With DFT-LDA, we obtain for Co2PtNi intermetallic (Amm2) (under biaxial strain of -4.5% in the (100) plane) a largest on-site spin moment of 1.640 μB.

Calculations on the cesium thallium gallium chloride Cs2TlGaCl6 (P4/mmm) with PET-OMAD-S (machine-learned potential) yield a Voigt–Reuss–Hill shear modulus of 10.81 GPa, a Young's modulus (Voigt–Reuss–Hill average) of 28.51 GPa, a C11 of 47.43 GPa, a C12 of 15.25 GPa, a C13 of 15.62 GPa and a C33 of 48.84 GPa.

Calculations on the calcium tin zinc oxide CaSnZn2O4 (P2/m) with PBEsol+D3(BJ) yield a theoretical band-gap energy of 0.23 eV.

With EAM (force field), we obtain for Fe5Ni2 intermetallic (C2/m) (remark: without LO-TO splitting) an ω_max(Γ) of 302 cm⁻¹.

Calculations on Ge3SnTe4 (Pmmm) with GGA-PBEsol (remark: without LO-TO splitting) yield an ω_max(Γ) of 137 cm⁻¹.

With LAK, we obtain for Lu6PdIn2 intermetallic (P-62m) a DOS within ~0.2 eV of EF of 0.994 states/eV per atom.

Calculations on KSnTa2O6 (Fm-3m) with r²SCAN yield a Poisson's ratio νH in the Hill approximation of 0.319, a polycrystalline longitudinal sound velocity of 6.414 km s⁻¹, a polycrystalline transverse sound velocity of 3.310 km s⁻¹ and a θD from the mean sound velocity of 469.5 K.

Calculations on AsLu8P3Sb4 (I4/mmm) (lattice fixed to that of Sc8AsP3Sb4) with r²SCAN yield a DOS within ~0.4 eV of EF of 0.109 states/eV per atom.

Calculations on Cs3MoO3H3 (R3) with r²SCAN0 yield a theoretical band-gap energy of 5.10 eV.

Calculations on silicon(IV) oxide (SiO2) (P21/c) (under biaxial strain of -1.5% in the (100) plane) with TASK yield a hole effective mass (harmonic mean over directions) of 2.460 m_e.

Calculations on PoTeZr (P63mc) with TM (remark: doubtful: it includes the strain energy of another functional's geometry) yield a ΔHf of -0.79 eV/atom.

Calculations on strontium zirconium trioxide (SrZrO3) (Pnma) with HSE yield a d_max from Sr to its first coordination shell of 2.899 Å.